{"formula": "α-quartz SiO2", "sg": "P3221", "case": "C on Si's site next to a vacancy of O, charge -1, spin 1/2, about C1 symmetry, nucleus: Si with 3 O at 1.61 to 1.65 Å and 1 C at 1.87 Å, 1.87 Å from the atom with the most spin", "xc": "PBEsol on HSE06 geometries", "remark": "the isotropic part lacks core polarization", "isotropic ²⁹Si hyperfine coupling a [MHz]": 48.1, "axial ²⁹Si hyperfine coupling b (A∥ = a + 2b) [MHz]": -5.93}